Computed values

- W_3 on single-layer MoSe2, most favorable adsorption geometry found, cluster unreacted with the surface: GGA-PBEsol (remark: the same calculation in r2SCAN+rVV10 missed its lab check; rests on an intact structure that is metastable against reacting with the surface; the flat form isn't level) island binding energy per atom with respect to well-separated adatoms (> 0 if bound) 2.69 eV, adatom detachment energy (one atom, final state an isolated adatom) 4.58 eV, energy per atom relative to the bulk metal 4.51 eV, average energy per atom needed to remove all atoms of the cluster from the surface to vacuum as free atoms 4.63 eV
- Ga2O3 with an amorphous structure, Ga atom (bonded to 5 O at 1.85 to 2.15 Å), defect-free, melt-quenched sample 1: LAK on r²SCAN geometries (remark: such values missed their lab check; a learned potential made the glass) ⁷¹Ga C_Q 17.5 MHz
- tetragonal (P42/nmc) ZrO2, clamped to the polar phase's (111) plane at +1% biaxial strain, in its own lowest orientation: r²SCAN+rVV10 average transverse effective charge Z*T of Zr 5.43 e, average transverse effective charge Z*T of O -2.71 e
- amorphous InGaZnO4 (cooled at 270 K/ps), In atom (neighbours O at 2.01, 2.11, 2.15, 2.19 and 2.37 Å; nearest metal Ga at 3.00 Å; 2.38 Å from the defect) at an O vacancy (charge +2; the missing O was bonded to 1 In, 1 Ga and 2 Zn; nearest metals Ga at 2.2 Å, In at 2.4 Å, Zn at 2.7 Å, Zn at 2.9 Å and Ga at 3.3 Å): r²SCAN (remark: such values missed their lab check, which had only other elements; a learned potential made the glass; the sign means little, as η is near 1) ¹¹⁵In NMR quadrupolar coupling parameter C_Q 370 MHz, η (EFG) 0.98
- cyclo[CCCCHCHCH](ads) → CCHCHCHCC(ads) on Ru(10-15): harmonic transition-state theory on rev-vdW-DF2 (remark: this method missed its lab check on barriers; no saddle, as the path falls straight to the products) log10(kf/s⁻¹) at 200 °C 7.7, log10(kf/s⁻¹) at 300 °C 8.6, log10(kf/s⁻¹) at 400 °C 9.2, common logarithm of the rate constant of the back reaction in s⁻¹ at 300 °C -0.7
- an isolated pair of neutral O and Mg atoms, lowest electronic state found, relative to the separate atoms: scalar-relativistic MP2 (remark: not checked against measurements) energy relative to the separated atoms at R = 0.7 Å 88.47 eV, energy relative to the separated atoms at R = 0.8 Å 57.51 eV, energy relative to the separated atoms at R = 0.9 Å 38.85 eV, energy relative to the separated atoms at R = 1 Å 24.98 eV, energy relative to the separated atoms at R = 1.1 Å 14.37 eV, energy relative to the separated atoms at R = 1.2 Å 7.478 eV
- intermediate of the gas-phase ligand exchange Ti(CH3CH(CH3)O)4 + AlH3 → TiH(CH3CH(CH3)O)3 + AlH2(CH3CH(CH3)O), singlet, both breaking and forming bonds present: ωB97X-D3(BJ) scissile Ti–O bond distance 1.97 Å, Mayer bond index of the Ti-O bond that the reaction cleaves 0.47, scissile Al–H bond distance 1.65 Å, Mayer bond index of the Al-H bond that the reaction cleaves 0.65, Ti–H distance (bond formed in the reaction) 2.08 Å, MBO(Ti–H) for the bond formed during the reaction 0.28
- (100)-cut slab of B1-MgO (Fm-3m) with 12 cationic layers and vacuum on both sides, pristine surface: r²SCAN+rVV10 (remark: the same calculation in HSE06 missed its lab check; the k-mesh can miss a band edge) depth of the bulk valence band maximum below the average of the two surface vacuum levels 5.45 eV
- Si(110) surface with each topmost Si atom bonded to one H atom, etch step (*Si)(*SiH)2SiCl + H2O(g) → (*Si)(*SiH)SiCl(OH) + *SiH2 (H2O breaking the Si-Si chain bond), 1.25 nm² surface cell: r²SCAN+rVV10 newly formed Si–O bond distance in the product state 1.67 Å, newly formed Si–H bond distance in the product state 1.52 Å
- tetragonal (P42/nmc) ZrO2 with La on 12.5% of the cation sites and compensating vacancies on 3.12% of the O sites, stress-free, one quasi-random Zr28La4O62 cell: HSE (remark: not checked against measurements; the tetragonal cell is distorted, and is tetragonal only on average) calculated energy band gap (counting any defect levels) 5.43 eV
- non-defect Si-O bond near the interface of a-InGaZnO4 covered by a-SiO2, 0.4 Å into the amorphous InGaZnO4 from interface 1, total charge 0, reaction: Si-O + H2 → Si-H + H-O: RPBE + transition-state theory with a kT/h prefactor (remark: one path at one site in one model; not checked against measurements) log₁₀ of the forward reaction rate (s⁻¹) including zero-point energy at 125 °C -6.9, log₁₀ of the forward reaction rate (s⁻¹) including zero-point energy at 400 °C 1.4, log10 of the backward rate constant in s⁻¹, including ZPE correction, at 125 °C -6.1, log10 of the backward rate constant in s⁻¹, including ZPE correction, at 400 °C 1.9
- amorphous In-Zn oxide (In:Zn = 5:1), O atom (bonded to 3 In and 1 Zn; 2.78 Å from the defect) at an O vacancy holding one H (charge +1; as H on metal; the missing O was bonded to 3 In and 1 Zn; nearest metals In at 2.0 Å, Zn at 2.5 Å, In at 2.6 Å, In at 2.8 Å and In at 3.0 Å): HSE06 on r²SCAN geometries (remark: such values missed their lab check; a learned potential made the glass) electric quadrupole coupling constant C_Q of the O-17 nucleus 4.19 MHz
- polar Pca2₁ phase of HfO2 with 6.25 cat.% Si, (001) film, in-plane biaxial strain 0%, a single quasi-random Hf30Si2O64 configuration: r²SCAN (remark: not checked against measurements) a-axis lattice constant 5.298 Å, unit-cell dimension along the b axis 4.997 Å, c-axis lattice constant 5.033 Å
- NiAl(110) (clean surface), W atom (bonded to 6 F, and to Ni of the surface) of intact adsorbed WF6, coverage = 1.08/nm2: PBEsol ΔSCF on r²SCAN+rVV10 geometries (remark: its lab check passed, but had no case like this; partly dissociated, with a bond stretched by over 18%; may be in another magnetic state; its calibration, in a metal, may not carry over; at best metastable, as a reacted form is lower; less sure for a transition metal in a compound) W 4f7/2 XPS peak position on a Fermi-referenced binding-energy scale calibrated with one measured line 33.73 eV
- cubic gallium(III) phosphide in F-43m, no. 216, P-site Sb at the (111) ISF, charge state 0: r²SCAN (VASP) (remark: not checked against measurements; no larger than its uncertainty) change in the fault energy per 1% of sites (of the P sites, estimated for a dilute random solution) -0.1 mJ/m²
- cesium–thallium neutral-atom pair in isolation, zero of energy at infinitely separated atoms, lowest electronic state obtained: scalar-relativistic CCSD(T) (remark: not checked against measurements) energy relative to the separated atoms at R = 0.45 Å 6565.5 eV, energy relative to the separated atoms at R = 0.5 Å 4779.1 eV, energy relative to the separated atoms at R = 0.6 Å 2684.4 eV, energy relative to the separated atoms at R = 0.7 Å 1567.0 eV, energy relative to the separated atoms at R = 0.8 Å 964.0 eV, energy relative to the separated atoms at R = 0.9 Å 608.6 eV
- gas-phase bond fission of WF3Cl2 yielding WF3Cl + Cl: r²SCAN-D4//ωB97X-D3(BJ) (remark: not checked against measurements; a ground state's spin is unsure) 0 K bond dissociation energy 3.61 eV
- the gas-phase dissociative electron attachment e⁻ + Ir(CO)(PF3) → Ir(CO)⁻ + PF3: r²SCAN-D4//ωB97X-D3(BJ) (remark: not checked against measurements; includes a large, rough spin-orbit shift) minimum energy thermochemically required for the reaction at 0 K 0.67 eV
- TiN(100) (clean surface), N atom (bonded to N, and to Ti of the surface) of intact adsorbed N2O, coverage = 0.86/nm2: PBEsol ΔSCF on r²SCAN+rVV10 geometries (remark: its lab check passed, but had no case like this; at best metastable, as a reacted form is lower) N 1s XPS peak position on a Fermi-referenced binding-energy scale calibrated with one measured line 397.76 eV, N 1s BE shift from the substrate signal 0.33 eV
- amorphous In-Ga-Zn oxide (In:Ga:Zn = 1:1:4), Zn atom (neighbours O at 1.96, 2.01 and 2.06 Å; H at 1.65 Å; nearest metal Zn at 2.91 Å; 1.65 Å from the defect) at interstitial H (charge -1; as H on metal; nearest metals Zn at 1.6 Å, Zn at 1.9 Å, Zn at 2.6 Å, Zn at 2.8 Å and Zn at 2.9 Å): HSE06 on r²SCAN geometries (remark: such values missed their lab check; a learned potential made the glass; usually not the lowest form at this charge; includes a lasting rearrangement of the glass) ⁶⁷Zn NMR quadrupolar coupling parameter C_Q 17.3 MHz, η (EFG) 0.39
- wurtzite GaN with Mg on 8.33% of the cation sites and Zr on 8.33% of the cation sites, (0001) film at -2% biaxial strain, one quasi-random Ga40Mg4Zr4N48 cell, single domain: LDA (remark: not checked against measurements) piezoelectric modulus e33 0.99 C/m2, piezoelectric modulus e31 -0.69 C/m2, piezoelectric modulus e15 -0.45 C/m2, effective piezoelectric stress coefficient e31,f of a clamped film -1.02 C/m2
- rutile TiO2 with 7.8 substitutions per nm² (2 Cl for one O) on its originally clean (110) facet, reaction O(surface) + Cl2(g) → 2 Cl(surface) + 1/2 O2(g), 1.15 nm² surface cell: HSE06//r²SCAN+rVV10 (remark: not checked against measurements; a rebuilt layer, which a real surface needn't reach; sensitive to the slab's thickness) average reaction energy from zero to this coverage 0.68 eV
- amorphous SiO2 with 4.1 OH/nm², reaction O-H* + HfCp2Cl2 → O-Hf(C5H5)Cl2* + CpH (HfCp2Cl2 = dichlorobis(cyclopentadienyl)hafnium) at a full inhibitor layer of bis(dimethylamino)dimethylsilane (bound by SiMe2(NMe2)2 + H* → SiC4H12N* + C2H7N; 2.1 per nm²), less one molecule per cell,, 1.45 nm² supercell: HSE06-D3(BJ)//r²SCAN+rVV10 (remark: not checked against measurements; one patch of a glass that a learned potential made; the reference layer relaxed to a lower form; the slab has a lower form) transition-state energy referenced to the reactants at infinite separation 0.63 eV, activation energy from the adsorbed state 1.62 eV, TS energy on the inhibited surface relative to that on the uninhibited surface, each at its best site 0.51 eV, ΔE, separated reactants → adsorbed products -1.02 eV, ΔE_rxn (separated reactants → separated products) -0.53 eV
- HfO2/SiO2 on Si0.75Ge0.25(001) strained to Si, Si atom (bonded to 3 Si at 2.34 to 2.35 Å and 1 Ge at 2.41 Å; 2.4 Å from the defect's centre; 6.0 Å into the Si0.75Ge0.25 from the Si0.75Ge0.25/SiO2 interface at the channel's lower face) at interstitial H (charge -1; 7.5 Å into the Si0.75Ge0.25 from the Si0.75Ge0.25/SiO2 interface at the channel's lower face) in a stack: r²SCAN ΔSCF on HSE06 geometries (remark: atoms' shifts narrowly missed their lab check; one small model of the interface; the alloy is an ordered stand-in; the frozen core made Si's shifts 12% too large in test molecules) ΔBE(Si 2p) vs. the interior average of defect-free Si0.75Ge0.25 -0.28 eV
- free-standing (100) slab of tetragonal (P42/nmc) HfO2 with 8 cation layers, indices based on a 3.6 × 3.6 × 5.2 Å unit cell, 2×1 in-plane supercell, no adsorbates: one-shot HSE06 on r²SCAN+rVV10 orbitals and geometries (remark: not checked against measurements) energy of the parent bulk crystal relative to the bulk monoclinic (P21/c) phase 155.5 meV per cation
- As-site-doped InAs (F-43m) with 5.6×10²⁰ Te atoms per cm³ (3.12% of that sublattice), non-SOC calculation, ordered array of charge-neutral dopants, undoped r2SCAN+rVV10 cell parameters: HSE06 on r²SCAN geometries (remark: this method missed its lab check; the sampled k-points may miss some valleys) increase in the absorption threshold energy on adding the same number of electrons to the undoped host in jellium 1.449 eV, m*e,opt of the undoped host at matched carrier density with jellium compensation 0.228 m0, unscreened plasma frequency of the undoped host with the same number of electrons in a jellium background 1.83 eV
- the gas-phase reaction AlH2(CH2CHCH2) → AlH2 + CH2CHCH2: RPBE//PBE0-D3(BJ) (remark: not checked against measurements) enthalpy change for the reaction at 298 K 249.2 kJ/mol
- gaseous Cr(acac)3, name: tris(acetylacetonato)chromium: ωB97M-V//ωB97X-D3(BJ) (remark: not checked against measurements; a ground state's spin is unsure; spin-contaminated) adiabatic ionization energy (AIE) 7.51 eV
- Lu-doped layered hexagonal AlN (16.7% of cation sites, layers held flat), on a wurtzite-phase (0001) template at -2% epitaxial strain, single quasirandom Al40Lu8N48 supercell: HSE06 on r²SCAN+rVV10 geometries (remark: not checked against measurements) ΔE relative to the wurtzite film 537.9 meV per formula unit
- amorphous multicomponent oxide with In, Ga and Zn cations in a mole ratio of 4:1:1, Zn atom (neighbours O at 2.00, 2.01, 2.07, 2.11 and 2.16 Å; nearest metal In at 2.81 Å), defect-free, melt-quenched sample 3: r²SCAN (remark: not checked against measurements; a learned potential made the glass) Zn 1s XPS binding energy shift (initial-state approximation) referenced to the mean of all Zn sites in the defect-free film 0.07 eV
- amorphous multicomponent oxide with In, Ga and Zn cations in a mole ratio of 3:1:2, Ga atom (bonded to 4 O; to 5 O without the defect; 2.25 Å from the defect) at an O vacancy holding two H (charge +2; as one H on metal and a hydroxyl; the missing O was bonded to 2 In, 1 Ga and 1 Zn; nearest metals In at 2.0 Å, In at 2.2 Å, Ga at 2.2 Å, Zn at 2.9 Å and Ga at 3.4 Å): HSE06 on r²SCAN geometries (remark: such values missed their lab check; a learned potential made the glass) ⁷¹Ga C_Q 12.2 MHz
- GaAs (F-43m) with Al on 6.25% of the Ga sites (1.4×10²¹ cm⁻³), periodic array of neutral dopants, at the undoped r2SCAN lattice, no spin-orbit coupling: HSE06 on r²SCAN geometries (remark: this method missed its lab check) calculated ΔEg on doping (host-like band edges) 0.092 eV